Computed values

α-quartz silicon(IV) oxide, complex of substitutional Hf on the Si site and substitutional N on the O site, in its lowest form at each charge / r²SCAN (remark: the pair may not be bound; the supercell may bias an open shell's anisotropy; not checked against measurements) / biaxial strain coefficient of the formation energy, (001) plane, tensile strain positive, charge state q = 0: -108 meV/% / strain derivative of the defect formation energy for uniaxial stress along [100] (tensile strain positive), charge state 0, minimum over defect orientations: -83 meV/% / highest slope of formation energy vs. tensile strain among defect orientations, uniaxial stress along [100], charge 0: 18 meV/%
β-Ga2O3 (C2/m), Ca on Ga's site next to Cl on O's site, in its lowest form at each charge / HSEsol (remark: the supercell may bias an open shell's anisotropy; not checked against measurements) / rate of change of the formation energy with equibiaxial tensile strain in (001), charge +1, Fermi level at the top of the valence band: -310 meV/% / slope of defect formation energy vs. tensile strain, uniaxial stress along [100], charge +1, Fermi level at the valence band edge: -60 meV/%
monoclinic ZrO2 (P21/c), Mg on Zr's site next to Ta on Zr's site, in its lowest form at each charge / HSE (remark: the supercell may bias an open shell's anisotropy; not checked against measurements) / rate of change of the formation energy with equibiaxial tensile strain in (001), charge -2, Fermi level at the top of the valence band: -23 meV/% / slope of defect formation energy vs. tensile strain, uniaxial stress along [100], charge -2, Fermi level at the valence band edge: -63 meV/%
monoclinic hafnium(IV) oxide (No. 14), complex of substitutional N on the O site and substitutional Sc on the Hf site, in its lowest form at each charge / r²SCAN (remark: the supercell may bias an open shell's anisotropy; not checked against measurements) / rate of change of the formation energy with equibiaxial tensile strain in (001), charge +1, Fermi level at the top of the valence band: -31 meV/% / slope of defect formation energy vs. tensile strain, uniaxial stress along [100], charge +1, Fermi level at the valence band edge: -27 meV/%